{"compound": "amorphous HfO2 with 6.7 OH per nm²", "system": "reaction [C6H6N]* + LaCp3 → C5H5* + [C6H6N]La(C5H5)2 (LaCp3 = tris(cyclopentadienyl)lanthanum) at a full inhibitor layer of aniline (bound by aniline + OH* → C6H6N* + H2O; 4.2 per nm²), 1.19 nm² cell", "method": "ωB97M-V//r²SCAN+rVV10", "remark": "not checked against measurements; from a constrained structure, not a true saddle; one patch of a glass that a learned potential made; the constraint may raise the top", "ΔETS (vs. separated reactants) [eV]": 1.26, "surface reaction barrier starting from the adsorbed state [eV]": 2.40}
{"compound": "clean cobalt (0001) surface", "system": "reaction C4H7O* + H2 → butanal + H* at a full inhibitor layer of butanal (bound by butanal → C4H7O* + ½ H2; 6.1 per nm²), supercell area of 1.47 nm²", "method": "RPBE//r²SCAN+rVV10", "remark": "r2SCAN+rVV10 missed its lab check on layers' densities and losses; a higher saddle may lie on the way; the reference surface relaxed to a lower form; the surface rearranged as it relaxed", "ΔETS (vs. separated reactants) [eV]": 0.47}
{"compound": "bare Mo(110)", "system": "reaction [C4H11O3Si]H* + MoO2Cl2 → [C4H11O3Si]MoO2Cl* + HCl at a full inhibitor layer of butyltrihydroxysilane (bound by Si(nBu)(OH)3 → SiC4H11O3* + ½ H2; 5.2 per nm²), 1.54 nm² cell", "method": "rev-vdW-DF2//r²SCAN+rVV10", "remark": "not checked against measurements; the reference layer relaxed to a lower form", "reaction energy from the separated reactants to the separated products [eV]": 0.30}
{"compound": "clean TiN(100) surface", "system": "reaction [CH3O]* + Mo(cht)(CO)3 → [CH3O]Mo(cht)(CO)2* + CO (Mo(cht)(CO)3 = tricarbonyl(cycloheptatriene)molybdenum) at a full inhibitor layer of trimethoxy(propyl)silane (bound by Si(nPr)(OMe)3 → SiC5H13O2* + CH3O*; 1.7 per nm²), less one molecule per cell,, A = 1.78 nm², P = 10 Pa", "method": "transition-state theory on optB88-vdW//r²SCAN+rVV10", "remark": "not checked against measurements; a spectator ligand has slipped on or left its metal; an unconfirmed saddle; the separated products may be too high; with estimated vibrations", "lg(r_net / s⁻¹) per site, competing pathways excluded, T = 150 °C": -7.5, "lg(r_net / s⁻¹) per site, competing pathways excluded, T = 250 °C": -2.8, "lg(r_net / s⁻¹) per site, competing pathways excluded, T = 350 °C": -1.0}
{"compound": "clean NiAl(110) surface", "system": "tricarbonyl(2,3-dimethylbutadiene)ruthenium adsorbed, supercell area of 0.92 nm²", "method": "r²SCAN+rVV10", "remark": "the adsorbed molecule has a nearly broken bond", "d(C_ads–Ni_surf), shortest [Å]": 1.78, "d(O_ads–Al_surf), shortest [Å]": 2.02, "d(C_ads–Al_surf), shortest [Å]": 2.31, "max. Δd/d0 of the molecule's Ru-C bonds on adsorption [%]": 23, "Bader charge of the adsorbate [e]": -1.21}
{"compound": "clean rhodium (111) surface", "system": "reaction [C6H6N]* + Ru(tmm)(CO)3 → [C6H6N]Ru(tmm)(CO)2* + CO (Ru(tmm)(CO)3 = tricarbonyl(trimethylenemethane)ruthenium) at a full inhibitor layer of aniline (bound by aniline → C6H6N* + ½ H2; 3.0 per nm²), less one molecule per cell,, supercell area of 0.99 nm²", "method": "optB88-vdW//r²SCAN+rVV10", "remark": "not checked against measurements; its electronic state is in doubt; r2SCAN+rVV10's magnetism here may be an artefact", "adsorbed-product state energy with respect to the isolated reactants [eV]": -1.52, "reaction energy from the separated reactants to the separated products [eV]": 0.12}
{"compound": "amorphous MoO3 with 4.1 OH per nm² (a model of molybdenum's native oxide)", "system": "reaction Ru(tmm)(CO)3 → Ru(tmm)(CO)2* + CO (Ru(tmm)(CO)3 = tricarbonyl(trimethylenemethane)ruthenium) at a full inhibitor layer of bis(dimethylamino)dimethylsilane (bound by SiMe2(NMe2)2 + H* → SiC4H12N* + C2H7N; 2.0 per nm²), less one molecule per cell,, 1.46 nm² cell", "method": "r²SCAN+rVV10", "remark": "not checked against measurements; an unconfirmed saddle; one patch of a glass that a learned potential made", "ΔETS (vs. separated reactants) [eV]": 1.00, "surface reaction barrier starting from the adsorbed state [eV]": 1.86, "ΔE‡ shift of the TS level by the inhibitor (inhibited − uninhibited, best site on each) [eV]": 0.21}
{"compound": "(110)-oriented silicon terminated with one hydrogen per topmost surface atom", "system": "reaction Si-H* + HfCp(NMe2)3 → Si-Hf(NMe2)3* + CpH (HfCp(NMe2)3 = (cyclopentadienyl)tris(dimethylamido)hafnium), supercell area of 1.25 nm²", "method": "r²SCAN+rVV10", "newly formed Hf-Si bond length in the product [Å]": 2.79}
{"compound": "clean tungsten (110) surface", "system": "reaction LaCp3 → C15H14La* + H* (by C-H scission; LaCp3 = tris(cyclopentadienyl)lanthanum) at a full inhibitor layer of butanethiol (bound by BuSH → C4H9S* + ½ H2; 6.1 per nm²), less one molecule per cell,, A = 1.48 nm², P = 10 Pa", "method": "transition-state theory on r²SCAN+rVV10", "remark": "not checked against measurements; from a constrained structure, not a true saddle; the final products' energy is unknown; the inhibitors move aside, over an unknown barrier; the reference layer relaxed to a lower form; the top may be a constrained point on the way into the layer; with estimated vibrations", "lg(r_net / s⁻¹) per site, competing pathways excluded, T = 150 °C": -38.8, "lg(r_net / s⁻¹) per site, competing pathways excluded, T = 250 °C": -32.0, "lg(r_net / s⁻¹) per site, competing pathways excluded, T = 350 °C": -27.2}
{"compound": "clean ruthenium (0001) surface", "system": "bis(1-dimethylamino-2-propoxo)nickel adsorbed, supercell area of 1.57 nm²", "method": "optB88-vdW//r²SCAN+rVV10", "remark": "not checked against measurements; the adsorbed molecule has a nearly broken bond", "molecular adsorption energy (negative if bound) [eV]": -2.86}
{"compound": "amorphous SiO2 film surface with an areal OH density of 4.1/nm²", "system": "reaction O-H* + Ru(EtCp)2 → O-Ru(EtCp)* + EtCpH (Ru(EtCp)2 = bis(ethylcyclopentadienyl)ruthenium) at a full inhibitor layer of 2,2,6,6-tetramethyl-3,5-heptanedione (enol) (bound by Hthd + OH* → C11H19O2* + H2O; 1.4 per nm²), less one molecule per cell,, A = 1.45 nm², P = 10 Pa", "method": "transition-state theory on r²SCAN+rVV10", "remark": "not checked against measurements; one patch of a glass that a learned potential made; the product can fall back, so it assumes a further step that takes 1 s; the slab has a lower form; with estimated vibrations", "lg(r_net / s⁻¹) per site, competing pathways excluded, T = 350 °C": -10.3}
{"compound": "amorphous InGaZnO4 film surface with an areal OH density of 6.9/nm²", "system": "reaction [C6H6N]* + Ru(tmm)(CO)3 → [C6H6N]Ru(tmm)(CO)2* + CO (Ru(tmm)(CO)3 = tricarbonyl(trimethylenemethane)ruthenium) at a full inhibitor layer of aniline (bound by aniline + OH* → C6H6N* + H2O; 4.3 per nm²), supercell area of 1.16 nm²", "method": "r²SCAN+rVV10", "remark": "not checked against measurements; from a constrained structure, not a true saddle; one patch of a glass that a learned potential made; the slab has a lower form", "ΔETS (vs. separated reactants) [eV]": 3.41, "surface reaction barrier starting from the adsorbed state [eV]": 4.00}
{"compound": "clean TiC(100) surface", "system": "reaction Hf(NMe2)4 → C8H23HfN4* + H* (by C-H scission; Hf(NMe2)4 = tetrakis(dimethylamido)hafnium) at a full inhibitor layer of butanethiol (bound by BuSH → C4H9S* + H*; 2.5 per nm²), supercell area of 1.21 nm²", "method": "optB88-vdW//r²SCAN+rVV10", "remark": "not checked against measurements", "adsorbed-product state energy with respect to the isolated reactants [eV]": -0.22}
{"compound": "hydroxylated wurtzite ZnO(0001), with 5.6 bridging OH per nm²", "system": "reaction O-H* + Ru(EtCp)2 → O-Ru(EtCp)* + EtCpH (Ru(EtCp)2 = bis(ethylcyclopentadienyl)ruthenium) at a full inhibitor layer of aniline (bound by aniline + OH* → C6H6N* + H2O; 4.9 per nm²), 1.44 nm² cell", "method": "r²SCAN+rVV10", "remark": "not checked against measurements; from a constrained structure, not a true saddle; the polar slab has an unscreened field", "ΔETS (vs. separated reactants) [eV]": 9.12, "surface reaction barrier starting from the adsorbed state [eV]": 9.90, "ΔE‡ shift of the TS level by the inhibitor (inhibited − uninhibited, best site on each) [eV]": 8.37}
{"compound": "amorphous Al2O3 film surface with an areal OH density of 7.2/nm²", "system": "reaction [C6H5FN]* + MoCl5 → Cl* + [C6H5FN]MoCl4 at a full inhibitor layer of FC6H4NH2 (bound by FC6H4NH2 + OH* → C6H5NF* + H2O; 3.6 per nm²), A = 1.11 nm², P = 10 Pa", "method": "transition-state theory on optB88-vdW//r²SCAN+rVV10", "remark": "not checked against measurements; from a constrained structure, not a true saddle; one patch of a glass that a learned potential made; the adsorbed precursor is ionized, so this holds only at about one per cell; the constraint may raise the top; the slab has a lower form; with estimated vibrations", "Arrhenius activation energy at 400 °C, relative to the adsorbed state [eV]": 1.53, "log10 of the rate constant from the adsorbed state in s⁻¹ at 400 °C": -1.1}
{"compound": "clean copper (111) surface", "system": "reaction [C4H9S]* + Co(CO)3(NO) → [C4H9S]Co(CO)2(NO)* + CO at a full inhibitor layer of butanethiol (bound by BuSH → C4H9S* + ½ H2; 6.1 per nm²), less one molecule per cell,, supercell area of 1.48 nm²", "method": "r²SCAN+rVV10", "transition-state Co–S distance (reacting atoms) [Å]": 2.35, "transition-state Co–C distance (reacting atoms) [Å]": 2.44}
{"compound": "non-crystalline RuO2 skin on Ru(0001) carrying 3.8 OH groups per nm² (native oxide of ruthenium, modelled)", "system": "reaction MoCl5 → MoCl4* + Cl* at a full inhibitor layer of acetylacetone (enol) (bound by Hacac + OH* → C5H7O2* + H2O; 2.5 per nm²), supercell area of 1.57 nm²", "method": "r²SCAN+rVV10", "remark": "not checked against measurements; one patch of a glass that a learned potential made", "ΔETS (vs. separated reactants) [eV]": -1.03, "surface reaction barrier starting from the adsorbed state [eV]": 0.64, "ΔE‡ shift of the TS level by the inhibitor (inhibited − uninhibited, best site on each) [eV]": 1.22, "adsorbed-product state energy with respect to the isolated reactants [eV]": -2.08}
{"compound": "amorphous Si2N2O with 1.7 NH2, 3.4 OH and 3.4 NH per nm²", "system": "bis(ethylbenzene)molybdenum adsorbed, 1.18 nm² cell, gas at 10 Pa", "method": "transition-state theory on HSE06-D3(BJ)//r²SCAN+rVV10", "remark": "not checked against measurements; one patch of a glass that a learned potential made; the slab has a lower form", "log10 θ_mol,eq (fractional, non-reactive) at 250 °C": -4.6}
{"compound": "La2O3(0001) (hexagonal, hydroxylated, 10.0 OH/nm²)", "system": "reaction O-H* + Ru(EtCp)2 → O-Ru(EtCp)* + EtCpH (Ru(EtCp)2 = bis(ethylcyclopentadienyl)ruthenium) at a full inhibitor layer of butanethiol (bound by BuSH + OH* → C4H9S* + H2O; 5.8 per nm²), supercell area of 1.20 nm²", "method": "rev-vdW-DF2//r²SCAN+rVV10", "remark": "not checked against measurements; crowded by its periodic images; from a constrained structure, not a true saddle; the slab has a lower form; the surface has many forms, and lower ones may exist", "surface reaction barrier starting from the adsorbed state [eV]": 12.77}
{"compound": "amorphous TiO2 with 4.1 OH per nm², carrying the product of O-H* + Ru(chd)(CO)3 → O-Ru(CO)3(chd·H)*", "system": "reaction Ru(CO)3(chd·H)* + H2 → Ru(CO)2(chd·H)(H2)* + CO, supercell area of 1.46 nm²", "method": "HSE06-D3(BJ)//r²SCAN+rVV10", "remark": "not checked against measurements; one patch of a glass that a learned potential made", "adsorbed-product state energy with respect to the isolated reactants [eV]": 0.71, "reaction energy from the separated reactants to the separated products [eV]": 0.92, "by-product desorption energy [eV]": 0.20}
{"compound": "clean tantalum (110) surface", "system": "reaction [C6H5N]H* + HfCl4 → [C6H5N]HfCl3* + HCl at a full inhibitor layer of aniline (bound by aniline → C6H6N* + ½ H2; 2.4 per nm²), A = 1.23 nm², P = 10 Pa", "method": "transition-state theory on optB88-vdW//r²SCAN+rVV10", "remark": "not checked against measurements; with estimated vibrations", "Arrhenius activation energy at 250 °C, relative to the adsorbed state [eV]": 1.27, "log10 of the rate constant from the adsorbed state in s⁻¹ at 250 °C": 0.9, "log10 γ (γ = reaction probability per collision) at 250 °C": -8.9}
{"compound": "TiN(111) having a complete layer of O at the next N positions with H on one O in three, as against amorphous SiO2 with 4.1 OH/nm²", "system": "initial uptake of WCl5 with no inhibitor, precursor pressure at the surface 10 Pa", "method": "transition-state theory on rev-vdW-DF2//r²SCAN+rVV10 (no better than guessing on published processes)", "remark": "this method missed its lab check on sticking probabilities; first steps on ideal surfaces, not a film's selectivity; one patch of a glass that a learned potential made; the slab has a lower form; this approach missed its lab check on selectivity; uptake on oxidised TiN may be too low", "log₁₀(r(oxidised TiN)/r(SiO2)), T = 250 °C": -2.5, "log₁₀(r(oxidised TiN)/r(SiO2)), T = 400 °C": -2.1, "log₁₀(r(oxidised TiN)/r(SiO2)), T = 550 °C": -1.9}
{"compound": "bare cubic TaN(100), distorted", "system": "reaction Ru(EtCp)(NC4H4) → Ru(EtCp)* + NC4H4* (Ru(EtCp)(NC4H4) = (ethylcyclopentadienyl)(pyrrolyl)ruthenium), supercell area of 1.54 nm²", "method": "r²SCAN+rVV10", "remark": "this method missed its lab check on barriers; a higher saddle may lie on the way; a structure isn't fully relaxed; the adsorbed molecule has a nearly broken bond; the ideal slab's distortion is peculiar to this cell", "surface reaction barrier starting from the adsorbed state [eV]": 0.33}
{"compound": "wurtzite CoO(0001) with 5.7 bridging OH per nm² (a model of cobalt's native oxide), carrying the product of Ru(tmm)(CO)3 → C7H5O3Ru* + H* (by C-H scission, and then H2O leaves to the gas, taking the surface's OH with it)", "system": "H2 adsorbed, supercell area of 1.40 nm²", "method": "r²SCAN+rVV10", "remark": "the precursor's own reaction is doubtful", "d(H_ads–Co_surf), shortest [Å]": 2.89, "Bader charge of the adsorbate [e]": -0.01}